Relaxed structures from a DFT study of an ordered monolayer of the thiol C12H26S (R-SH → RS* + ½ H2, R = dodecyl) on bare Pd(111)

They can include metastable forms, forms that only their symmetry keeps from distorting, and reference structures, such as a clean host or a free molecule. Many lattices were held, and may come from another functional. Learned potentials proposed many of the starting structures, and made any amorphous part.

A slab (12 C, 25 H, 12 Pd and 1 S atoms), relaxed in rev-vdW-DF2 with the first 6 atoms held:
50
Lattice="-4.1264 2.3824 0 0 -4.7647 0 0 0 42" pbc="T T F"
Pd -2.751 -3.176 1
Pd 0 -3.176 1
Pd -1.375 -0.794 1
Pd -1.375 -3.97 3.246
Pd -2.751 -1.588 3.246
Pd 0 -1.588 3.246
Pd -4.108 -2.378 5.52
Pd -1.379 -2.381 5.501
Pd -2.774 0.004 5.519
Pd -1.377 -0.723 7.721
Pd -2.783 -3.074 7.839
Pd -4.098 -0.693 7.839
S -1.375 -3.614 9.561
H -1.337 -1.328 10.463
C -1.38 -2.332 10.909
H -3.512 -2.273 11.197
H -0.446 -2.513 11.469
C -2.61 -2.534 11.781
H -2.712 1.157 12.03
H -2.47 -0.655 12.858
C -2.565 -1.733 13.084
H -0.579 -4.07 13.396
H -1.653 -2.002 13.651
C -3.796 -1.979 13.955
H -3.893 1.698 14.133
H -3.698 -0.162 15.131
C -3.765 -1.254 15.299
H -1.775 -3.644 15.648
H -2.842 -1.531 15.844
C -0.849 -3.938 16.179
H -0.925 -0.269 16.327
H -0.727 -2.152 17.394
C -0.798 -3.247 17.54
H -2.929 1.499 17.917
H -3.993 -1.157 18.063
C -1.995 -3.558 18.436
H -2.064 0.112 18.583
H -1.859 -1.771 19.647
C -1.928 -2.866 19.796
H -4.055 1.887 20.204
H -0.991 -3.157 20.309
C -3.115 1.589 20.706
H -3.187 0.494 20.85
H -2.992 -1.394 21.918
C -3.025 -2.489 22.069
H -2.065 -2.754 22.545
H -1.022 -0.199 22.553
C -0.052 -0.459 23.005
H -0.068 -1.54 23.223
H -4.101 -2.309 23.966

A slab (12 C, 25 H, 12 Pd and 1 S atoms), relaxed in rev-vdW-DF2 with the first 6 atoms held:
50
Lattice="-4.1264 2.3824 0 0 -4.7647 0 0 0 42" pbc="T T F"
Pd -2.751 -3.176 1
Pd 0 -3.176 1
Pd -1.375 -0.794 1
Pd -1.375 -3.97 3.246
Pd -2.751 -1.588 3.246
Pd 0 -1.588 3.246
Pd -4.113 -2.376 5.487
Pd -1.363 -2.394 5.524
Pd -2.753 0.014 5.523
Pd -1.403 -0.81 7.719
Pd -0.038 -3.171 7.841
Pd -2.766 1.551 7.84
S -3.759 -2.17 9.608
H -1.745 -1.05 10.48
C -2.611 -1.557 10.929
H -1.545 -3.402 11.221
H -3.206 -0.815 11.49
C -2.21 -2.737 11.803
H -3.11 1.428 12.036
H -0.638 -1.726 12.914
C -1.541 -2.332 13.118
H -0.463 -4.186 13.394
H -2.221 -1.677 13.695
C -1.166 -3.548 13.963
H -2.071 0.598 14.117
H -3.775 -0.211 15.181
C -0.56 -3.207 15.322
H -3.634 2.07 15.578
H -1.264 -2.571 15.891
C -0.216 -4.444 16.147
H -1.129 -0.294 16.274
H -2.838 -1.134 17.395
C -3.753 -1.745 17.519
H -2.704 1.146 17.783
H -0.334 -3.493 18.086
C -3.419 1.779 18.343
H -0.206 -1.218 18.463
H -1.924 -2.053 19.596
C -2.843 -2.659 19.719
H -1.811 0.228 20.019
H -3.553 -2.013 20.269
C -2.524 0.876 20.564
H -3.443 0.272 20.69
H -1.022 -2.957 21.8
C -1.951 -3.541 21.936
H -0.965 -0.686 22.293
H -2.653 -2.872 22.464
C -1.661 0 22.8
H -2.585 -0.564 23.012
H -1.212 0.282 23.766

A slab (12 C, 25 H, 12 Pd and 1 S atoms), relaxed in rev-vdW-DF2 with the first 6 atoms held:
50
Lattice="-4.1264 2.3824 0 0 -4.7647 0 0 0 42" pbc="T T F"
Pd -2.751 -3.176 1
Pd 0 -3.176 1
Pd -1.375 -0.794 1
Pd -1.375 -3.97 3.246
Pd -2.751 -1.588 3.246
Pd 0 -1.588 3.246
Pd -1.375 -2.377 5.533
Pd -2.767 -0.014 5.523
Pd -0.014 -0.008 5.49
Pd -1.377 -0.853 7.839
Pd -4.09 -0.833 7.828
Pd -2.735 1.538 7.755
S -0.269 0.121 9.597
H -1.354 -2.652 10.515
C -1.069 -3.629 10.936
H -3.129 0.543 10.998
H -0.235 -3.483 11.641
C -2.238 0.468 11.641
H -2.032 -0.609 11.792
H -2.534 -2.515 12.831
C -2.468 1.156 12.993
H -0.488 -1.44 13.192
H -1.574 -3.763 13.626
C -3.702 0.71 13.771
H -3.687 -0.39 13.895
H -3.722 -2.291 15.02
C -3.777 1.374 15.146
H -1.801 -1.055 15.389
H -2.879 1.097 15.731
C -0.898 -1.351 15.956
H -0.966 -2.448 16.084
H -0.835 0.42 17.196
C -0.908 -0.677 17.329
H -3.05 -0.688 17.643
H -4.122 1.412 17.883
C -2.134 -0.996 18.181
H -2.214 -2.093 18.309
H -2.026 0.772 19.424
C -2.095 -0.325 19.554
H -0.101 -2.731 19.934
H -1.166 -0.621 20.078
C -3.293 -0.65 20.444
H -3.362 -1.747 20.575
H -3.184 1.119 21.677
C -3.219 0.022 21.815
H -1.222 -2.452 22.273
H -2.266 -0.251 22.302
C -0.258 -2.72 22.734
H -0.281 -3.803 22.94
H -0.188 -2.196 23.7

A slab (24 C, 50 H, 28 Pd and 2 S atoms), relaxed in rev-vdW-DF2 with the first 14 atoms held:
104
Lattice="-9.6282 2.3824 0 0 -4.7647 0 0 0 42" pbc="T T F"
Pd -5.502 -3.176 1
Pd -2.751 -3.176 1
Pd 0 -3.176 1
Pd -6.877 -0.794 1
Pd -4.126 -0.794 1
Pd -1.375 -0.794 1
Pd -8.253 1.589 1
Pd -1.375 -3.97 3.246
Pd -8.253 -1.588 3.246
Pd -5.502 -1.588 3.246
Pd -2.751 -1.588 3.246
Pd 0 -1.588 3.246
Pd -6.877 0.795 3.246
Pd -4.126 0.795 3.246
Pd -0.011 -4.755 5.5
Pd -6.87 -2.395 5.478
Pd -4.121 -2.386 5.483
Pd -1.365 -2.352 5.538
Pd -8.259 -0.036 5.548
Pd -5.502 0 5.513
Pd -2.756 -0.004 5.525
Pd -2.716 -3.17 7.746
Pd -8.249 1.592 7.703
Pd -5.479 -3.28 7.764
Pd -6.967 -0.766 7.804
Pd -3.991 -0.778 7.783
Pd -9.623 -0.8 7.903
Pd -1.321 -0.836 7.868
S -5.458 -1.601 9.263
S -0.892 -4.308 9.717
H -8.387 1.646 9.959
C -9.085 2.142 10.668
H -4.084 -3.617 10.817
C -5.288 -1.847 11.075
H -8.565 -1.743 11.086
H -3.151 -2.164 11.184
H -0.414 -2.068 11.3
C -4.083 -2.701 11.439
H -6.232 -2.325 11.389
H -5.236 -0.837 11.519
H -7.581 0.185 11.819
C -9.508 1.167 11.761
H -0.589 -0.729 12.456
C -8.277 0.672 12.532
H -2.951 -0.107 12.719
C -4.122 -3.067 12.925
H -7.73 1.547 12.936
H -5.083 1.191 13.147
H -2.009 -3.454 13.192
H -9.12 -1.173 13.306
C -2.973 -3.971 13.363
H -4.119 -2.144 13.538
H -6.63 -1.221 13.73
C -8.584 -0.283 13.688
C -7.323 -0.723 14.437
H -9.277 0.208 14.396
H -1.945 -1.446 14.663
H -6.785 0.176 14.798
C -3.093 0.378 14.829
H -4.069 -0.125 14.983
H -0.997 -0.04 15.167
H -8.133 -2.553 15.269
C -1.974 -0.544 15.305
H -3.118 -3.481 15.466
H -5.64 -2.594 15.64
C -7.591 -1.653 15.621
H -8.272 -1.151 16.335
C -6.317 -2.082 16.351
H -0.969 -2.785 16.623
H -5.77 -1.179 16.69
C -2.129 -0.964 16.767
H -3.106 -1.469 16.898
H -0.037 -1.375 17.145
H -7.125 0.869 17.217
C -1.015 -1.883 17.265
H -2.168 -0.059 17.404
C -6.576 -2.994 17.552
H -4.629 0.826 17.564
C -5.298 -3.417 18.277
H -7.249 -2.478 18.265
H -0.004 -4.116 18.59
H -4.748 -2.513 18.602
C -1.191 -2.311 18.723
H -2.164 -2.828 18.836
H -8.729 -0.313 19.127
C -0.072 -3.217 19.234
H -6.105 -0.456 19.166
H -1.253 -1.411 19.364
H -3.612 -0.513 19.479
C -5.548 0.446 19.487
C -4.262 0.02 20.198
H -6.209 0.97 20.206
H -3.701 -3.841 20.502
H -8.613 1.723 20.584
C -0.255 -3.653 20.689
H -1.207 -4.207 20.787
H -5.075 -1.769 21.146
H -7.774 -1.578 21.149
C -8.727 -2.131 21.197
H -0.359 -2.755 21.327
C -4.512 -0.862 21.42
H -3.567 -1.183 21.889
H -8.878 -2.447 22.241
H -5.1 -0.325 22.183

A slab (24 C, 50 H, 28 Pd and 2 S atoms), relaxed in rev-vdW-DF2 with the first 14 atoms held:
104
Lattice="-9.6282 2.3824 0 0 -4.7647 0 0 0 42" pbc="T T F"
Pd -5.502 -3.176 1
Pd -2.751 -3.176 1
Pd 0 -3.176 1
Pd -6.877 -0.794 1
Pd -4.126 -0.794 1
Pd -1.375 -0.794 1
Pd -8.253 1.589 1
Pd -1.375 -3.97 3.246
Pd -8.253 -1.588 3.246
Pd -5.502 -1.588 3.246
Pd -2.751 -1.588 3.246
Pd 0 -1.588 3.246
Pd -6.877 0.795 3.246
Pd -4.126 0.795 3.246
Pd -6.868 -2.383 5.482
Pd -4.106 -2.391 5.536
Pd -1.375 -2.386 5.511
Pd -8.271 -0.004 5.509
Pd -5.49 0.021 5.514
Pd -2.764 -0.018 5.524
Pd -0.007 0.001 5.497
Pd -6.874 -0.766 7.701
Pd -5.525 -3.188 7.824
Pd -2.735 -3.205 7.815
Pd -4.111 -0.784 7.834
Pd -1.363 -0.836 7.785
Pd -9.536 -0.733 7.825
Pd -8.229 1.622 7.758
S -1.233 -3.903 9.502
S -4.886 -1.958 9.638
H -6.816 -0.436 9.943
H -2.331 -1.979 10.548
H -7.748 -2.626 10.589
C -6.217 -1.11 10.592
C -1.861 -2.89 10.947
H -3.618 0.648 11.103
C -7.107 -2.101 11.326
H -5.662 -0.469 11.302
H -0.958 -2.612 11.518
C -2.829 -3.727 11.773
H -6.489 -2.872 11.823
H -8.548 -0.584 11.859
H -2.303 0.159 12.193
C -7.959 -1.374 12.365
H -4.036 -2.07 12.464
H -9.621 2.007 12.475
C -3.478 -2.918 12.904
H -7.288 -0.844 13.071
H -5.17 0.516 13.115
C -8.885 -2.291 13.16
H -2.694 -2.471 13.546
H -8.295 1.64 13.591
C -4.42 1.004 13.767
H -0.568 -3.098 13.855
H -3.851 0.179 14.237
C -9.606 -1.548 14.284
H -5.733 -2.148 14.373
H -1.641 -0.538 14.484
C -5.15 -2.962 14.847
H -8.852 -1.069 14.94
C -0.887 -0.05 15.135
H -6.826 0.447 15.052
H -4.409 -2.462 15.501
H -0.293 -0.872 15.579
C -6.079 0.941 15.705
H -2.183 -3.213 15.799
C -1.597 -4.04 16.245
H -5.496 0.122 16.169
H -7.395 -2.222 16.338
H -3.273 -0.627 16.464
C -6.806 -3.04 16.799
H -0.839 -3.555 16.891
H -8.49 0.381 17.014
C -2.514 -0.14 17.109
H -6.06 -2.545 17.451
H -1.928 -0.965 17.559
C -7.727 0.858 17.66
H -3.797 -3.289 17.764
H -7.143 0.026 18.1
C -3.217 0.647 18.215
H -8.993 -2.287 18.334
H -4.93 -0.653 18.443
C -8.422 1.639 18.776
H -2.454 -3.636 18.858
H -0.499 -2.062 18.994
C -4.14 -0.209 19.081
H -7.654 -2.661 19.425
H -3.57 -1.062 19.494
C -9.355 0.788 19.637
H -5.339 -3.33 19.811
H -8.786 -0.05 20.083
C -4.792 0.567 20.225
H -0.973 0.041 20.305
H -6.544 -0.713 20.441
C -0.409 -0.799 20.752
H -4 0.988 20.873
H -2.147 -2.096 20.994
C -5.74 -0.288 21.065
H -9.262 2.044 21.393
H -5.204 -1.13 21.534
C -1.347 -1.649 21.608
H -6.215 0.298 21.869
H -0.802 -2.476 22.093
H -1.828 -1.054 22.4

A slab (24 C, 50 H, 28 Pd and 2 S atoms), relaxed in rev-vdW-DF2 with the first 14 atoms held:
104
Lattice="-9.6282 2.3824 0 0 -4.7647 0 0 0 42" pbc="T T F"
Pd -5.502 -3.176 1
Pd -2.751 -3.176 1
Pd 0 -3.176 1
Pd -6.877 -0.794 1
Pd -4.126 -0.794 1
Pd -1.375 -0.794 1
Pd -8.253 1.589 1
Pd -1.375 -3.97 3.246
Pd -8.253 -1.588 3.246
Pd -5.502 -1.588 3.246
Pd -2.751 -1.588 3.246
Pd 0 -1.588 3.246
Pd -6.877 0.795 3.246
Pd -4.126 0.795 3.246
Pd -6.881 -2.388 5.501
Pd -4.138 -2.383 5.48
Pd -1.375 -2.371 5.524
Pd -5.516 0.013 5.535
Pd -2.765 -0.009 5.484
Pd -0.018 -0.007 5.491
Pd -8.255 -0.039 5.554
Pd -2.796 -3.212 7.713
Pd -8.283 1.566 7.714
Pd -5.507 -3.237 7.816
Pd -0.007 -3.17 7.837
Pd -4.143 -0.832 7.765
Pd -1.439 -0.837 7.824
Pd -6.933 -0.817 7.878
S -0.719 -4.389 9.626
S -5.859 -1.868 9.637
H -2.542 -2.768 10.023
H -7.75 1.379 10.035
C -1.94 -3.449 10.656
C -6.988 -2.919 10.688
H -3.512 -0.153 10.794
H -6.342 1.035 11.069
H -1.301 -2.819 11.305
H -8.236 -1.303 11.376
C -2.82 0.383 11.473
C -7.642 -2.13 11.81
H -4.226 -2.833 12.043
H -2.197 -0.388 11.965
H -9.261 1.215 11.975
C -3.605 -3.607 12.535
H -6.87 -1.667 12.454
C -8.547 1.727 12.65
H -5.223 -0.259 12.753
H -7.938 0.929 13.118
H -2.894 -3.059 13.186
H -0.318 -3.884 13.262
C -4.485 0.256 13.399
C -9.324 -2.289 13.733
H -3.864 -0.546 13.844
H -1.297 -1.352 13.915
H -5.826 -2.945 14.07
H -8.615 -1.755 14.396
C -5.212 1.012 14.512
C -0.583 -0.821 14.577
H -6.844 -0.389 14.737
H -9.588 0.771 15.04
H -1.977 -4.053 15.208
H -4.464 -3.245 15.154
C -6.097 0.117 15.379
C -1.356 -0.081 15.668
H -5.484 -0.691 15.822
H -2.977 -1.504 15.858
H -7.423 1.694 16.044
H -0.639 -4.321 16.33
C -2.242 -0.996 16.514
C -6.82 0.879 16.49
H -8.47 -0.504 16.709
H -1.623 -1.802 16.954
H -6.071 1.378 17.137
H -3.603 0.547 17.194
C -7.72 -0.005 17.354
C -2.984 -0.261 17.63
H -4.622 -1.658 17.827
H -7.118 -0.819 17.802
H -9.042 1.58 18.008
H -2.246 0.245 18.284
C -3.865 -1.177 18.479
C -8.439 0.768 18.46
H -0.47 -2.984 18.703
H -3.25 -2.002 18.886
H -7.687 1.271 19.099
H -5.161 0.391 19.221
C -9.339 -0.102 19.337
C -4.571 -0.455 19.626
H -6.241 -1.815 19.771
H -8.741 -0.916 19.79
H -1.007 -0.881 19.987
H -3.814 -0.003 20.297
C -0.417 -1.697 20.443
C -5.488 -1.364 20.445
H -2.112 -3.045 20.709
H -4.899 -2.208 20.849
H -9.284 1.179 21.077
H -6.799 0.207 21.207
C -1.324 -2.565 21.315
C -6.196 -0.635 21.587
H -0.751 -3.368 21.808
H -1.82 -1.975 22.101
H -6.869 -1.307 22.143
H -5.468 -0.223 22.305

A slab (12 C, 25 H, 16 Pd and 1 S atoms), relaxed in rev-vdW-DF2 with the first 8 atoms held:
54
Lattice="2.7509 4.7647 0 -2.7509 4.7647 0 0 0 42" pbc="T T F"
Pd 0 1.589 1
Pd -1.375 3.971 1
Pd 1.376 3.971 1
Pd 0 6.354 1
Pd 0 3.177 3.246
Pd -1.375 5.559 3.246
Pd 1.376 5.559 3.246
Pd 0 7.942 3.246
Pd 0.005 0.021 5.493
Pd 1.375 2.4 5.51
Pd -0.003 4.785 5.491
Pd -1.373 2.383 5.569
Pd 1.373 4.053 7.735
Pd -1.378 4.051 7.775
Pd 0.031 6.448 7.839
Pd -0.032 1.683 7.858
S -1.357 6.016 9.611
H 1.106 3.627 10.158
H 0.773 7.943 10.539
C 1.428 2.736 10.732
C 0.055 7.701 11.347
H 0.66 2.522 11.498
H 0.403 6.755 11.807
H 2.41 4.981 11.927
H -0.635 4.626 12.21
C 0.04 8.816 12.396
C -1.336 4.319 13.011
H 2.072 3.795 13.199
H -0.932 3.374 13.427
H -1.786 6.321 13.703
H 0.7 6.008 13.945
C -1.367 5.38 14.112
C 0.001 5.665 14.732
H -2.069 5.06 14.907
H 0.43 4.721 15.124
H -0.504 7.636 15.472
H -0.76 2.638 15.667
C -0.049 6.7 15.856
C 1.32 7.017 16.458
H -0.728 6.341 16.653
H 1.788 6.078 16.817
H -1.979 4.189 17.255
H 0.526 4.014 17.409
C -1.494 3.257 17.609
C -0.126 3.595 18.201
H 0.6 7.624 18.406
H 0.37 2.662 18.537
H -0.704 5.502 19.043
H 1.829 5.374 19.169
C -0.194 4.576 19.373
C 1.183 4.922 19.94
H -0.83 4.146 20.169
H 1.697 4.018 20.309
H 1.112 5.633 20.779

A slab (12 C, 25 H, 16 Pd and 1 S atoms), relaxed in rev-vdW-DF2 with the first 8 atoms held:
54
Lattice="-5.5019 0 0 0 -4.7647 0 0 0 42" pbc="T T F"
Pd -2.751 -3.176 1
Pd 0 -3.176 1
Pd -4.126 -0.794 1
Pd -1.375 -0.794 1
Pd -4.126 -3.97 3.246
Pd -1.375 -3.97 3.246
Pd -2.751 -1.588 3.246
Pd 0 -1.588 3.246
Pd -4.116 -2.387 5.497
Pd -1.381 -2.389 5.495
Pd -5.499 -0.014 5.485
Pd -2.75 -0.027 5.555
Pd -5.497 -3.16 7.709
Pd -2.746 -3.167 7.776
Pd -4.096 -0.779 7.843
Pd -1.396 -0.782 7.829
S -0.007 -0.486 9.615
H -1.929 -2.788 10.336
H -4.953 -2.722 10.433
C -0.036 -1.879 10.831
C -1.452 -2.298 11.211
H -2.063 -1.403 11.436
H -5.001 -1.466 11.705
H -3.326 -4.227 11.994
H -0.812 -4.123 12.182
C -1.442 -3.243 12.414
C -2.834 -3.708 12.842
H -3.465 -2.825 13.063
H -0.95 -2.739 13.271
H -4.714 -0.815 13.747
H -2.185 -0.754 13.84
C -2.796 -4.622 14.067
C -4.174 -0.293 14.562
H -4.783 -4.162 14.795
H -2.264 -4.102 14.889
H -0.516 -2.184 15.471
H -3.498 -2.093 15.558
C -4.114 -1.202 15.789
C -5.489 -1.648 16.286
H -0.607 -0.758 16.507
H -3.583 -0.675 16.607
H -1.811 -3.558 17.204
H -4.799 -3.43 17.303
C -5.427 -2.544 17.522
C -1.298 -3.001 18.013
H -1.931 -2.115 18.214
H -4.908 -2.004 18.339
H -3.146 -0.128 18.969
H -0.607 -4.759 19.066
C -1.238 -3.873 19.268
C -2.618 -4.32 19.751
H -3.25 -3.452 20.002
H -0.726 -3.314 20.073
H -2.55 -0.193 20.646

A slab (12 C, 25 H, 16 Pd and 1 S atoms), relaxed in rev-vdW-DF2 with the first 8 atoms held:
54
Lattice="2.7509 4.7647 0 -2.7509 4.7647 0 0 0 42" pbc="T T F"
Pd 0 1.589 1
Pd -1.375 3.971 1
Pd 1.376 3.971 1
Pd 0 6.354 1
Pd 0 3.177 3.246
Pd -1.375 5.559 3.246
Pd 1.376 5.559 3.246
Pd 0 7.942 3.246
Pd -0.001 0.024 5.497
Pd -1.369 2.401 5.508
Pd 0.009 4.782 5.49
Pd -1.369 7.15 5.569
Pd -1.377 4.053 7.738
Pd 1.38 4.05 7.787
Pd -0.022 6.43 7.826
Pd 0.039 1.7 7.858
S 1.377 5.997 9.608
H -1.698 3.618 10.095
H -1.107 7.129 10.61
C 1.017 7.466 10.714
H -0.902 2.732 11.441
C -0.337 7.279 11.393
H -0.008 5.198 11.891
H -0.599 8.225 11.907
H 0.314 0.813 12.22
C -0.353 6.123 12.394
C -1.725 5.868 13.017
H 0.384 6.328 13.196
H 0.635 2.046 13.452
H -1.304 3.847 13.667
H 1.719 4.216 13.971
C -1.695 4.79 14.101
C 2.447 4.522 14.747
H -0.971 5.082 14.886
H 2.053 5.466 15.173
H 0.16 7.282 15.42
H 0.431 2.832 15.7
C -0.251 8.221 15.843
C 1.141 3.167 16.482
H 0.465 8.537 16.626
H 0.72 4.108 16.888
H -1.111 5.948 17.19
H 1.897 6.229 17.438
C 1.204 2.12 17.594
C -0.155 1.813 18.223
H -0.847 7.227 18.381
H -0.593 2.748 18.624
H -2.401 4.601 18.94
H 0.587 4.874 19.193
C -0.09 0.77 19.341
C 1.294 5.238 19.956
H 0.606 1.121 20.125
H 0.856 6.146 20.404
H 1.358 4.472 20.746
